Ti4RhPt3 intermetallic [No. 6] was studied in r²SCAN, where its elastic constant (C46) equals 2.2 GPa. CaCo2GeN [Cmcm] was studied in r²SCAN, where its elastic constant (C44) equals 66.4 GPa, its elastic constant (C55) equals 92.2 GPa and its elastic constant (C66) equals 72.8 GPa. the copper magnesium oxide CuMg2O3 [No. 12] was studied in r²SCAN, where its elastic constant (C46) equals -22.7 GPa. Within r²SCAN+rVV10, the scandium hafnium telluride Sc2HfTe4 [No. 12] is found to have an elastic constant (C11) of 131 GPa, an elastic constant (C12) of 44.5 GPa, an elastic constant (C13) of 20.7 GPa, an elastic constant (C22) of 91.0 GPa, an elastic constant (C23) of 28.9 GPa and an elastic constant (C33) of 107 GPa. Within r²SCAN, Ba3ZnSn3 intermetallic [No. 12] is found to have an elastic constant (C44) of 29.0 GPa, an elastic constant (C55) of 16.1 GPa, an elastic constant (C66) of 15.1 GPa, an elastic constant (C15) of -0.7 GPa, an elastic constant (C25) of 0.4 GPa and an elastic constant (C35) of -1.6 GPa. Within r²SCAN, NiRh2Sn4 intermetallic [No. 166] is found to have an elastic constant (C11) of 167 GPa, an elastic constant (C12) of 108 GPa, an elastic constant (C13) of 93.0 GPa, an elastic constant (C33) of 179 GPa, an elastic constant (C44) of 72.5 GPa and an elastic constant (C14) of 7.3 GPa. the bismuth antimonide BiSb2 [No. 8] was studied in r²SCAN+rVV10, where its elastic constant (C11) equals 46.8 GPa, its elastic constant (C12) equals 13.7 GPa, its elastic constant (C13) equals 29.1 GPa, its elastic constant (C22) equals 93.4 GPa, its elastic constant (C23) equals 36.6 GPa and its elastic constant (C33) equals 72.8 GPa. Within r²SCAN, HfZnGe2 [P4/nmm] is found to have an elastic constant (C11) of 220 GPa, an elastic constant (C12) of 73.0 GPa, an elastic constant (C13) of 77.9 GPa, an elastic constant (C33) of 150 GPa, an elastic constant (C44) of 72.1 GPa and an elastic constant (C66) of 91.2 GPa. Cu2ZnSiSeS3 [No. 8] was studied in r²SCAN, where its elastic constant (C46) equals -0.5 GPa. Sr3Au5 intermetallic [No. 63] was studied in r²SCAN, where its elastic constant (C44) equals 19.8 GPa, its elastic constant (C55) equals 23.9 GPa and its elastic constant (C66) equals 19.7 GPa. Within r²SCAN+rVV10, C8H2O4Cl4 [No. 14] is found to have an elastic constant (C44) of 23.5 GPa, an elastic constant (C55) of 9.3 GPa, an elastic constant (C66) of 12.1 GPa, an elastic constant (C15) of 2.7 GPa, an elastic constant (C25) of -5.1 GPa and an elastic constant (C35) of 3.0 GPa. Within r²SCAN, Ba2Ag3In intermetallic [No. 8] is found to have an elastic constant (C11) of 45.5 GPa, an elastic constant (C12) of 26.4 GPa, an elastic constant (C13) of 19.9 GPa, an elastic constant (C22) of 61.9 GPa, an elastic constant (C23) of 33.6 GPa and an elastic constant (C33) of 50.8 GPa. Within r²SCAN, Sr2LaCu2GaO7 [No. 46] is found to have an elastic constant (C11) of 190 GPa, an elastic constant (C12) of 83.9 GPa, an elastic constant (C13) of 77.3 GPa, an elastic constant (C22) of 216 GPa, an elastic constant (C23) of 81.0 GPa and an elastic constant (C33) of 237 GPa. TbCd3 [Cmcm] was studied in r²SCAN, where its elastic constant (C44) equals 28.3 GPa, its elastic constant (C55) equals 42.7 GPa and its elastic constant (C66) equals 24.8 GPa. Within r²SCAN, NiIrGa2 intermetallic [No. 123] is found to have an elastic constant (C11) of 295 GPa, an elastic constant (C12) of 144 GPa, an elastic constant (C13) of 189 GPa, an elastic constant (C33) of 220 GPa, an elastic constant (C44) of 89.6 GPa and an elastic constant (C66) of 81.8 GPa. Ba2CaSn2 intermetallic [No. 12] was studied in r²SCAN, where its elastic constant (C44) equals 18.1 GPa, its elastic constant (C55) equals 21.4 GPa, its elastic constant (C66) equals 24.5 GPa, its elastic constant (C15) equals -2.3 GPa, its elastic constant (C25) equals 2.6 GPa and its elastic constant (C35) equals -4.3 GPa. InAsS3 [No. 62] was studied in r²SCAN+rVV10, where its elastic constant (C11) equals 47.8 GPa, its elastic constant (C12) equals 34.6 GPa, its elastic constant (C13) equals 18.7 GPa, its elastic constant (C22) equals 92.8 GPa, its elastic constant (C23) equals 17.1 GPa and its elastic constant (C33) equals 22.5 GPa. Sc3Zr intermetallic [No. 11] was studied in r²SCAN, where its elastic constant (C44) equals 38.9 GPa, its elastic constant (C55) equals 41.1 GPa, its elastic constant (C66) equals 39.6 GPa, its elastic constant (C15) equals -0.7 GPa, its elastic constant (C25) equals -6.7 GPa and its elastic constant (C35) equals 1.0 GPa. Mn2Ni3Rh3 intermetallic [No. 47] was studied in r²SCAN, where its elastic constant (C11) equals 279 GPa, its elastic constant (C12) equals 149 GPa, its elastic constant (C13) equals 163 GPa, its elastic constant (C22) equals 287 GPa, its elastic constant (C23) equals 159 GPa and its elastic constant (C33) equals 254 GPa. TaRh5Ga4 intermetallic [No. 123] was studied in r²SCAN, where its elastic constant (C11) equals 356 GPa, its elastic constant (C12) equals 149 GPa, its elastic constant (C13) equals 170 GPa, its elastic constant (C33) equals 329 GPa, its elastic constant (C44) equals 104 GPa and its elastic constant (C66) equals 83.2 GPa. MgIrGa2 intermetallic [No. 63] was studied in r²SCAN, where its elastic constant (C11) equals 113 GPa, its elastic constant (C12) equals 79.3 GPa, its elastic constant (C13) equals 105 GPa, its elastic constant (C22) equals 177 GPa, its elastic constant (C23) equals 75.8 GPa and its elastic constant (C33) equals 142 GPa. Within r²SCAN, ScMg2Sn [P4/mmm] is found to have an elastic constant (C11) of 114 GPa, an elastic constant (C12) of 49.5 GPa, an elastic constant (C13) of 27.9 GPa, an elastic constant (C33) of 112 GPa, an elastic constant (C44) of 53.0 GPa and an elastic constant (C66) of 55.2 GPa. the chromium molybdenum oxide CrMoO3 [No. 148] was studied in r²SCAN+U, where its elastic constant (C15) equals 17.4 GPa. Mg2PdZn6 [C2/m] was studied in r²SCAN, where its elastic constant (C46) equals -2.2 GPa. La2AgZn16 intermetallic [No. 160] was studied in r²SCAN, where its elastic constant (C11) equals 157 GPa, its elastic constant (C12) equals 62.9 GPa, its elastic constant (C13) equals 46.3 GPa, its elastic constant (C33) equals 162 GPa, its elastic constant (C44) equals 49.0 GPa and its elastic constant (C14) equals -2.8 GPa. Within r²SCAN, Na2Ba2B10O17(OH)2 [C2] is found to have an elastic constant (C46) of -3.6 GPa. SrPbGeO4 [No. 19] was studied in r²SCAN, where its elastic constant (C11) equals 115 GPa, its elastic constant (C12) equals 28.9 GPa, its elastic constant (C13) equals 49.7 GPa, its elastic constant (C22) equals 106 GPa, its elastic constant (C23) equals 37.0 GPa and its elastic constant (C33) equals 136 GPa. Ta2V3Mo3 intermetallic [No. 71] was studied in r²SCAN, where its elastic constant (C44) equals 89.7 GPa, its elastic constant (C55) equals 73.0 GPa and its elastic constant (C66) equals 15.6 GPa. Within r²SCAN+rVV10, MnTeSe4 [C2/m] is found to have an elastic constant (C11) of 33.8 GPa, an elastic constant (C12) of 16.1 GPa, an elastic constant (C13) of 22.1 GPa, an elastic constant (C22) of 98.5 GPa, an elastic constant (C23) of 24.5 GPa and an elastic constant (C33) of 86.5 GPa. TlAg(CO3)2 [No. 148] was studied in r²SCAN, where its elastic constant (C15) equals -0.1 GPa. Within r²SCAN+rVV10, C7H6BFO2 [P-1] is found to have an elastic constant (C11) of 15.0 GPa, an elastic constant (C12) of 7.4 GPa, an elastic constant (C13) of 8.9 GPa, an elastic constant (C22) of 28.5 GPa, an elastic constant (C23) of 4.3 GPa and an elastic constant (C33) of 30.7 GPa. Within r²SCAN, the nickel chromium selenide Ni2CrSe4 [No. 74] is found to have an elastic constant (C44) of 34.7 GPa, an elastic constant (C55) of 32.5 GPa and an elastic constant (C66) of 27.3 GPa.